First-principles data

| Formula | Symmetry | Case | Method | Remark | Substitution energy E_sub [eV] |
|---|---|---|---|---|---|
| rhombohedral Ga6Ge5 | R-3c | Sn incorporated on the Ga sublattice, 1 in every 36 substituted | LDA | doubtful: it includes the strain energy of another functional's geometry | 0.66 |
| rhombohedral CuInSi2O6 | R3 | Ag incorporated on the Cu sublattice, 1 in every 4 substituted | WC | doubtful: it includes the strain energy of another functional's geometry | 0.75 |
| chalcopyrite AgAlSe2 | I-42d | Li substituting for Al, 1 in 8 | r2SCAN | - | 1.82 |
| rhombohedral YSc2AlO6 | R3 | In incorporated on the Al sublattice, 1 in every 4 substituted | r2SCAN | - | 3.41 |
| B2 VRu | - | W incorporated on the vanadium sublattice, 1 in every 16 substituted | TM | doubtful: it includes the strain energy of another functional's geometry | 1.13 |
| rhombohedral BiFeO3 | R3c | Li incorporated on the Fe sublattice, 1 in every 8 substituted | LDA | doubtful: it includes the strain energy of another functional's geometry | -1.53 |
| Mo2V2S7Se | P1 | P substituting for S (site 1 of 7), 1 in 14 | PET-OMat-S (machine-learned potential) | doubtful: it includes the strain energy of another functional's geometry | 1.91 |
| rhombohedral BaPd2Al | R-3m | Zn incorporated on the Al sublattice, 1 in every 8 substituted | AM05 | doubtful: it includes the strain energy of another functional's geometry | 0.59 |
| tetragonal Co4PdSe8 | I-4m2 | Fe incorporated on the Co sublattice, 1 in every 8 substituted | r2SCAN | - | 0.20 |
| La3Te4 | I-43d | Se substituting for Te, 1 in 16 | HSE06 | - | -0.51 |
| triclinic RbMnO2 | P-1 | N incorporated on the O sublattice (site 4 of 6), 1 in every 12 substituted | r²SCAN+rVV10 | not the ground state | 3.45 |
| monoclinic Mg3Ag2Ga9 | C2/m | Cu incorporated on the Ag sublattice, 1 in every 4 substituted | r2SCAN | - | -0.23 |